{"compound": "W(110) + 5.3 Cl nm⁻² (terrace)", "system": "etch step *WOCl + *Cl → WOCl2(g) (the W is an adatom, and takes Cl from the terrace), lateral cell area of 1.13 nm²", "method": "r2SCAN+rVV10", "ΔZPE of the barrier [eV]": -0.02}
{"compound": "dimer-reconstructed Si(100)-(2×1) surface with each dimer atom capped by one H", "system": "etch step (*Si)2(*SiH)SiH + HF(g) → (*Si)2SiHF + *SiH2 (HF breaking the Si-Si dimer bond), lateral cell area of 1.18 nm²", "method": "r2SCAN+rVV10", "ZPE(TS) − ZPE(adsorbed state) [eV]": -0.08, "zero-point vibrational energy correction to the TS energy, with separated reactants as the zero of energy [eV]": -0.03, "ZPE correction to the adsorption energy before reaction [eV]": 0.05, "ZPE correction to the reaction energy (separated reactants → product) [eV]": 0.03}
{"compound": "bare hexagonal La2O3(0001)", "system": "reaction Hf(NMe2)4 → Hf(NMe2)3* + NMe2* (dissociative adsorption), 1.20 nm² slab cell", "method": "r2SCAN+rVV10", "remark": "the saddle may be that of another motion", "change in activation energy on including ZPE, with the adsorbed state as the initial state [eV]": 0.00, "ZPE correction to the apparent activation barrier, measured from the separated reactants [eV]": 0.00}
{"compound": "clean Re(0001)", "system": "etch step NF3(g) → F (on 1 Re) + NF2 (on 1 Re) (NF3 breaking its N-F bond), lateral cell area of 1.05 nm²", "method": "r2SCAN+rVV10", "ZPE(TS) − ZPE(adsorbed state) [eV]": -0.04, "zero-point vibrational energy correction to the TS energy, with separated reactants as the zero of energy [eV]": -0.04, "ZPE correction to the adsorption energy before reaction [eV]": 0, "ZPE correction to the reaction energy (separated reactants → product) [eV]": -0.03}
{"compound": "Ge(100)-(2×1), with one OH and one H on each dimer, and every OH on the same side of the row", "system": "reaction O-H* + Ti(OiPr)4 → O-Ti(OiPr)3* + iPrOH (first ligand exchange), 1.28 nm² cell", "method": "r2SCAN+rVV10", "remark": "crowded by its periodic images", "change in activation energy on including ZPE, with the adsorbed state as the initial state [eV]": -0.11, "ZPE correction to the apparent activation barrier, measured from the separated reactants [eV]": -0.06}
{"compound": "otherwise clean Si(001)-2×1, with its top layer of Ge", "system": "reaction BH* → B* + H* (decomposition of an adsorbed fragment; the group's H moves to a surface Ge atom that is three or more bonds from its site) bridging neighbouring atoms of two dimers in one row (Ge and Ge), 2.36 nm² cell", "method": "r2SCAN+rVV10", "remark": "the reference surface relaxed to a lower form; the surface rearranged as it relaxed", "ZPE correction to the barrier [eV]": -0.13}
{"compound": "ZnF2(110)", "system": "ligand transfer F* + TiCl4 → Cl* + TiFCl3, which hands Cl to a top Zn atom (originally bonded to 5 F), 1.65 nm² cell", "method": "r2SCAN+rVV10", "remark": "the saddle may be that of another motion", "zero-point correction to the activation barrier (from an intermediate) [eV]": -0.01, "zero-point vibrational energy correction to the TS energy, with separated reactants as the zero of energy [eV]": -0.01}
{"compound": "bare monoclinic HfO2(-111)", "system": "ligand transfer O* + BF3 → O-BF2* + F*, which hands F to a top Hf atom (originally bonded to 6 O), 1.31 nm² cell", "method": "r2SCAN+rVV10", "remark": "the saddle covers only a later part of the step", "ZPE(TS) − ZPE(adsorbed state) [eV]": -0.02, "zero-point vibrational energy correction to the TS energy, with separated reactants as the zero of energy [eV]": 0.03}
{"compound": "α-quartz SiO2(0001) slab terminated with 9.7 fluorine atoms per nm²", "system": "etch step (*O)2SiF2 + CHF3(g) → (*O)SiF3 + *OCHF2 (CHF3 breaking the Si-O back bond), periodic slab with a lateral area of 1.44 nm²", "method": "r2SCAN+rVV10", "ΔE_ZPE, adsorbed reactant to TS [eV]": -0.03, "change in zero-point energy from the separated reactants to the transition state [eV]": 0.00, "zero-point energy correction to the adsorption energy prior to reaction [eV]": 0.02, "zero-point energy correction to the reaction energy relative to the separated reactants [eV]": 0.06}
{"compound": "clean Ir(111)", "system": "reaction Cu(acac)2 → Cu(acac)* + acac* (dissociative adsorption), 1.02 nm² slab cell", "method": "r2SCAN+rVV10", "remark": "crowded by its periodic images; the saddle covers only a later part of the step", "ZPE(TS) − ZPE(initial state of the path) [eV]": -0.01, "ZPE correction to the apparent activation barrier, measured from the separated reactants [eV]": -0.05}
{"compound": "β-Si3N4(0001) with 6.0 surface NH2 and 6.0 surface NH species per square nanometre", "system": "reaction N-SiH2(NHtBu)* + NH3 → N-SiH2(NH2)* + tBuNH2 (co-reactant's ligand exchange; following N-H* + SiH2(NHtBu)2 → N-SiH2(NHtBu)* + tBuNH2; the grafted Si is bonded to one NH of the surface), 1.50 nm² slab cell", "method": "r2SCAN+rVV10", "change in activation energy on including ZPE, with the adsorbed state as the initial state [eV]": -0.07, "ZPE correction to the apparent activation barrier, measured from the separated reactants [eV]": 0.01, "ZPE correction to the adsorption energy of the unreacted adsorbed state [eV]": 0.07, "zero-point energy correction to the reaction energy from the separated reactants to the separated products [eV]": 0.08}
{"compound": "hydroxylated monoclinic ZrO2(-111), with 4.5 bridging OH per nm²", "system": "reaction OH* + aniline → NHPh* + H2O (surface group's replacement), 1.33 nm² cell", "method": "r2SCAN+rVV10", "change in activation energy on including ZPE, with the adsorbed state as the initial state [eV]": -0.14, "ZPE correction to the apparent activation barrier, measured from the separated reactants [eV]": -0.07, "ZPE correction to the adsorption energy of the unreacted adsorbed state [eV]": 0.08}